Simulation summary

crystal, symmetry, system, method, remark, result
"polar orthorhombic (Pca21) HfO2 with Y on 12.5% of the cation sites and compensating vacancies on 3.12% of the O sites, with the dopants filling adjacent cation planes in turn, normal to the polar phase's a axis", -, "stress-free, Hf28Y4O62 cell, uniform polarization reversal with oxygen crossing the cation planes, through Pbcm", DFT (LDA), not checked against measurements, "ferroelectric switching energy barrier 169.2 meV per formula unit; energy difference between the reversed and initial states at fixed dopant positions 36.7 meV per formula unit; spontaneous polarisation along c, taken as half the switched charge 68.5 μC/cm²"
monoclinic gallia, -, "point defect Fᵢ, charge state -1, free-carrier scattering neglected, defect concentration 1 × 10²⁰ cm⁻³, directionally averaged", HSE06 (partly with r2SCAN force constants) + T-matrix and Boltzmann transport, the same calculation in r2SCAN missed its lab check on dopants that give free carriers; the defect's scattering is probably a little low, κL at 200 K 22.4 W/m-K; κL at 400 K 10.6 W/m-K; κL at 600 K 7.12 W/m-K
isolated neutral Zn–Bi diatomic system, -, "lowest state found, head-on (180° c.m. scattering), c.m. energies", scalar-relativistic LDA, not checked against measurements, r_min at 300 eV 0.922 Å; r_min at 1000 eV 0.681 Å; r_min at 3000 eV 0.501 Å
amorphous InGaZnO₄, -, "O atom (bonded to 1 In and 2 Ga; 2.45 Å from the defect) at an O vacancy holding one H (charge -1; as H on metal; the missing O was bonded to 3 In and 1 Ga; nearest metals Ga at 1.5 Å, Zn at 1.9 Å, Ga at 2.2 Å, Zn at 3.2 Å and Ga at 3.3 Å)", DFT (r2SCAN), "not checked against measurements; a learned potential made the glass; metals trap two of the electrons, and in HSE06 such forms are almost never as stable as charge +1; without the cell's charged background, about 0.2 eV higher per unit of positive charge; with the core hole its sign may differ", "initial-state oxygen 1s core-electron binding energy minus its mean value in the film without defects 0.52 eV; initial-state contribution to the O 1s binding energy shift, referenced to the same atom with no defect present 0.09 eV"
"In-Ga-Zn oxide (amorphous, 1:3:6 metal atomic ratio)", -, "Zn atom (bonded to 3 O and 1 H; to 4 O without the defect; 2.20 Å from the defect) at an O vacancy holding two H (charge 0; as two H on metals; the missing O was bonded to 1 In, 1 Ga and 2 Zn; nearest metals Ga at 1.8 Å, Zn at 1.8 Å, Zn at 2.5 Å, In at 2.9 Å and Zn at 3.5 Å)", HSE06 on r2SCAN geometries, such values missed their lab check; a learned potential made the glass; includes a lasting rearrangement of the glass, ⁶⁷Zn NQCC (C_Q) 45.6 MHz
Mo(cyclo-C(CH₂)CHCHCHCHCH)* → Mo* + cyclo-C(CH₂)CHCHCHCHCH* on Mo(110), -, -, non-spin-polarized r2SCAN+rVV10//rev-vdW-DF2, the same calculation in rev-vdW-DF2 missed its lab check; these minima needn't be the lowest, forward Eb with the local minimum just ahead of the TS on the path as initial state 0.149 eV; reverse activation barrier from the local minimum immediately after the transition state 0.547 eV
adlayer of dmap on Ni-terminated δ-Ni2Si(100) (axes b < a < c), -, "1.57 nm² cell, dmap: 1-dimethylamino-2-propoxide", optB88-vdW//rev-vdW-DF2, not checked against measurements, "mean formation energy per adsorbate at 0.6 per nm², referenced to CH₄(g), H₂O(g), NH₃(g) and H₂(g) 2.34 eV; mean formation energy per adsorbate at 1.3 per nm², referenced to CH₄(g), H₂O(g), NH₃(g) and H₂(g) 2.39 eV; mean formation energy per adsorbate at 1.9 per nm², referenced to CH₄(g), H₂O(g), NH₃(g) and H₂(g) 2.49 eV; mean formation energy per adsorbate at 2.5 per nm², referenced to CH₄(g), H₂O(g), NH₃(g) and H₂(g) 2.86 eV; mean formation energy per adsorbate at 3.2 per nm², referenced to CH₄(g), H₂O(g), NH₃(g) and H₂(g) 3.10 eV"
AlN(0001) with θ(NH₂) = 0.75 and θ(NH₃) = 0.25 per top-layer Al atom, -, "tricarbonyl(2,3-dimethylbutadiene)ruthenium adsorbed, A = 1.00 nm² per cell", rev-vdW-DF2//r2SCAN+rVV10, not checked against measurements; the polar slab has an unscreened field, molecular adsorption energy (negative if bound) -0.56 eV
diamond cubic silicon, -, "Zn_Si-Fᵢ complex, charge +1, spin 1, about Cs symmetry, nucleus: Si with 4 Si at 2.34 to 2.36 Å, 3.68 Å from the atom with the most spin", hybrid DFT (HSE06), the ground state is unsure; not fully relaxed; sensitive to the k-mesh; the isotropic part lacks core polarization, ²⁹Si principal hyperfine coupling constant (smallest in magnitude) -4.80 MHz; ²⁹Si A-tensor principal component of second-largest magnitude -5.20 MHz; silicon-29 hyperfine interaction along the principal axis of strongest coupling -14.1 MHz
"Zr-O bond breaking by acid hydrolysis (H₃O⁺, aqueous) in the Zr(OH)₂F-OZr(OH)₃ cluster model of ZrO₂", -, "hydrolytic pathway, 1 M etchant, 3 added explicit waters", ωB97M-V/C-PCM//B3LYP-D4, "this method missed its lab check; the metal has fewer neighbors than in many solids, so may react far more easily than its film; the metal may hold too few waters; ωB97M-V's barriers on metals are below measured ones; forms with a further bridge, which can be much lower, were left out", "overall free-energy barrier ΔG‡ (25 °C, largest climb from the reactants or any earlier minimum) 68.2 kJ mol⁻¹; log10 of the Eyring rate constant per bond (s⁻¹) at 25 °C and 1 M etchant 0.9"
Pt-substituted Ru(0001) (one host atom replaced in the top layer), -, -, BEEF-vdW on rescaled rev-vdW-DF2 geometries, the same calculation in rev-vdW-DF2 missed its lab check on pure metals, "E_sub (Pt replacing Ru, solid Pt and Ru as references) -0.63 eV; E_seg (vs. equivalent site 4.2 Å deep, negative when this site is preferred) -0.61 eV"
5-layer stack of WS2 in AbA CaC AbA BaB AbA stacking, -, "anion positions in capital letters, lowest atomic plane first", r2SCAN+rVV10, not checked against measurements, conduction band edge at a fraction 0.53 of the path from Γ to K with respect to the vacuum level above the slab -4.095 eV; share of the CBM partial charge density in layer 1 from the bottom 8 %; share of the CBM partial charge density in layer 2 from the bottom 27 %; share of the CBM partial charge density in layer 3 from the bottom 30 %; share of the CBM partial charge density in layer 4 from the bottom 26 %; share of the CBM partial charge density in layer 5 from the bottom 9 %
amorphous SiO₂ surface model (OH coverage = 4.1 nm⁻²), -, "band of the torsion of OH bonded to Si (mixed with the symmetric N-C stretch of CH3 bonded to N; the higher in wavenumber of 2 such; one mode per cell) at the reacting site after the step O-H* + SiMe2(NMe2)2 → O-SiMe(NMe2)2* + CH4, in-plane cell area of 1.5 nm²", r2SCAN+rVV10, "one small patch, and a learned potential made the glass; the product may have lower forms", relative contribution of the named vibration to the band 59 %
Li-Hf co-doped wurtzite GaN with 4.17% Li and 8.33% Hf on the cation sites, -, "fully relaxed, single Ga₄₂Hf₄Li₂N₄₈ SQS", r2SCAN+rVV10, not checked against measurements, unit-cell parameter a 3.212 Å; unit-cell dimension along the c axis 5.195 Å
reaction of [Ru(C₃H₄N₂)(H₂O)₅]³⁺ with C₃H₄N₂ in water to yield [Ru(C₃H₄N₂)₂(H₂O)₄]³⁺ and H₂O, -, "ligand, in any protonation state: imidazole", ωB97M-V/SMD//B3LYP-D4 with 12 explicit outer waters, this method missed its lab check; the method's mean absolute error on like measurements is 1.8 log units, lg K for complex formation at 25 °C 9.6; ΔrG° at 25 °C -54.5 kJ mol⁻¹
isolated neutral Be–Cs diatomic system, -, "lowest-lying state found, measured from the free-atom dissociation limit", scalar-relativistic PBE0, not checked against measurements, potential energy of interaction with the atoms 0.9 Å apart 86.80 eV; potential energy of interaction with the atoms 1 Å apart 60.89 eV; potential energy of interaction with the atoms 1.1 Å apart 42.93 eV; potential energy of interaction with the atoms 1.2 Å apart 30.19 eV; potential energy of interaction with the atoms 1.3 Å apart 21.20 eV; potential energy of interaction with the atoms 1.4 Å apart 14.95 eV
amorphous In₂O₃, -, "O atom (neighbours In at 2.08 Å (which has 5 O), In at 2.11 Å (5 O), In at 2.19 Å (6 O)), defect-free, melt-quenched sample 2, broadened by 1 eV, energy scale aligned to the experimental peak of ZnO", r2SCAN with half a core hole, such values missed their lab check; a learned potential made the glass, "onset energy of the oxygen K-edge NEXAFS spectrum at the 0.25 Mb level 530.79 eV; O K-edge XAS centroid (528–548 eV) 538.34 eV; X-ray absorption peak energy Ep (O K edge, 1st of 4 peaks) 532.9 eV; energy of the 2nd of 4 maxima in the oxygen K-edge X-ray absorption spectrum 535.1 eV; energy of the 3rd of 4 peaks in the O K-edge XAS spectrum 539.6 eV; energy of the 4th of 4 peaks in the oxygen K-edge X-ray absorption spectrum 546.6 eV"
first transition state in the aqueous cleavage of the Si-Si bond of SiH(OSiH3)(SiH3)-SiH3 (a cluster model of silicon's native oxide) by HF, -, "3 further explicit waters, etchant at 1 mol/L, associative path; at this point: Si-F forms and 2 H transfers", ωB97M-V/SMD//B3LYP-D4, -, bond order (Wiberg) of the Si–Si linkage to the departing fragment 0.96; intrinsic atomic orbital partial charge on the central silicon atom 0.69 e; leaving Si atom charge (IAO) 0.37 e; forming-bond Si–F Wiberg index 0.27
(111)-oriented SrTiO₃/CaTiO₃ perovskite superlattice, -, "3 and 1 cation planes in turn, stress-free, space group P1, pseudocubic axes a ≤ b ≤ c, single domain at 0 K and fixed strain", r2SCAN+rVV10 with PBEsol's Born charges and ε∞, "this method missed its lab check; functionals disagree over twofold along one direction; functionals disagree on how polar it is; the cell is polar, so this may be a frozen ferroelectric's response; omits the quantum motion that keeps real SrTiO3 non-polar", minimum eigenvalue of the total (electronic + ionic) dielectric tensor 129; intermediate principal static relative permittivity 189; static dielectric constant κ along the highest-permittivity principal axis 205
ZrN, Fm-3m, "free-standing 1.37 nm thick (100) film, 6 atomic layers, 300 K, current along [011]", PBEsol on rescaled r2SCAN geometries, not checked against measurements, ballistic conductance divided by width (Gb/W) 16.5 G₀/nm; G_ballistic/A 0.935 ×10¹⁵ S/m²; (G_bal/A)/(G_bal/A)_bulk 0.817; electrical conductivity normalized to the bulk value for the same constant relaxation time 0.761
the aqueous cleavage of the In-O bond of InF2(H2O)-OIn(OH)2(H2O) (a cluster model of In2O3) by HF, -, "3 further explicit waters, etchant at 1 mol/L, a path on which the metal first binds the new group", LC-ωPBE-D3(BJ)/SMD//B3LYP-D4, "this method missed its lab check; the metal has fewer neighbors than in many solids, so may react far more easily than its film; the metal may hold too few waters; ωB97M-V's barriers on metals are below measured ones; forms with a further bridge, which can be much lower, were left out", "overall free-energy barrier ΔG‡ (25 °C, largest climb from the reactants or any earlier minimum) 48.1 kJ mol⁻¹; log10 of the Eyring rate constant per bond (s⁻¹) at 25 °C and 1 M etchant 4.4"
free-standing (001) slab of monoclinic (P21/c) ZrO₂ with 6 cation layers, -, "1×2 surface cell, no adsorbates", r2SCAN+rVV10, not checked against measurements, ECoN in cation layer 1 from the surface (mean of both sides) 4.9; ECoN in cation layer 2 from the surface (mean of both sides) 6.5; ECoN in cation layer 3 from the surface (mean of both sides) 6.7
α-Al₂O₃(0001) slab with a fluorinated surface holding 10.2 F per nm², -, "reaction Al* + 3 F* + HCOOH(g) → Al vacancy + AlF2(HCOO)(g) + HF(g) at a top Al atom (originally bonded to 3 F and 3 O), on a reconstructed surface, cell area 1.37 nm²", rev-vdW-DF2//r2SCAN+rVV10, "r2SCAN+rVV10 missed its lab check on which materials etch; the starting site has a lower form; the surface has many rebuilt forms, and lower ones may exist", net reaction energy per atom removed 3.76 eV
"CoSi₂(111) without adsorbates, its outer trilayer consisting of one Co plane between two Si planes", -, "O atom (bonded to H and C; donating an H bond to O) of intact adsorbed hexafluoroacetylacetone (enol), coverage = 0.91/nm2", r2SCAN ΔSCF on r2SCAN+rVV10 geometries, "its lab check passed, but had no case like this", "O 1s binding energy (referenced to the Fermi level, calibrated to one measured line) 532.11 eV"
AlCl₂I(ads) → AlClI(ads) + Cl(ads) on RhAl(110) with mixed Al/Rh termination, -, -, rev-vdW-DF2, this method puts whole depositions too far uphill; a pose with a barely broken bond is lower, ΔE_rxn (species adsorbed separately) 0.03 eV
beta-silicon nitride, "P6₃/m, #176", "point defect Nb_Si, total magnetic moment 1 μB for q = 0 and 2 μB for q = -1", hybrid DFT (HSE06), -, ΔQ (0/-1) 1.94 amu^½ Å; maximum atomic displacement between charge states 0 and -1 0.16 Å
atomic O on Cl-precovered Rh(111) (4.0 Cl/nm²), -, in-plane cell area 1.01 nm², rev-vdW-DF2, -, minimum bond length from adsorbed-species oxygen to surface rhodium 1.99 Å
amorphous In-Ga-Zn oxide (In:Ga:Zn = 1:1:4), -, "O vacancy holding one H (charge 0; as H on metal; the missing O was bonded to 1 Ga and 2 Zn; nearest metals Ga at 1.8 Å, Zn at 1.9 Å, Zn at 2.1 Å, Zn at 3.2 Å and Zn at 3.2 Å)", hybrid DFT (HSE06), not checked against measurements; a learned potential made the glass, energy with respect to the mean of the two adjacent charge states (positive means this state is never stable) 0.83 eV
gaseous IrCl3(OH), -, name: trichloro(hydroxo)iridium, ωB97X-D3(BJ), -, widest Cl–Ir–O angle 178 °
gaseous LaH(NHMe)2, -, name: hydridobis(methylamido)lanthanum, ωB97X-D3(BJ), -, centre-to-ligand La–H distance 2.194 Å; centre-to-ligand La–N distance 2.281 Å; ∠H–La–N 118 °; nitrogen–lanthanum–nitrogen angle 125 °
a-LaAlO₃, -, "reaction La-O + NH3 → La-NH2 + H-O of one molecule with one La-O bond, attack at La in 7-fold O coordination, breaking a typical 2.59 Å bond to O, which has 1 Al and 3 La nearest neighbors and bond angles of 92°, 99° and 102° with that bond", transition-state theory on r2SCAN+rVV10, not checked against measurements; a learned potential made the glass; other bonds change too; the search is unsure in glasses with a metal; a higher saddle may lie on the way; no tunnelling or back reaction, "log10(k/s⁻¹) at 400 °C, with the molecule already next to the bond 1.5; log10(r/s⁻¹) for the per-bond rate r at 400 °C and an equilibrium gas pressure of 1 bar -9.4; log10(k/s⁻¹) at 900 °C, with the molecule already next to the bond 6.3; log10(r/s⁻¹) for the per-bond rate r at 900 °C and an equilibrium gas pressure of 1 bar -3.4"
Al₂O₃ on (0001)-oriented Al₀.₂₅Ga₀.₇₅N, -, O atom (bonded to 3 Al at 1.73 to 1.89 Å; 2.7 Å from the defect's centre; 5.2 Å into the amorphous Al2O3 from the interface at the Ga face (0001) of Al0.25Ga0.75N) at an O vacancy (charge +2; 3.2 Å into the amorphous Al2O3 from the interface at the N face (000-1) of Al0.25Ga0.75N) in a stack, r2SCAN ΔSCF on HSE06 geometries, atoms' shifts narrowly missed their lab check; one small model of the interface; the glass has partly ordered; includes a wider rearrangement of the stack; atoms move off their sites, O 1s binding energy shift relative to the average inside the defect-free amorphous Al₂O₃ 1.53 eV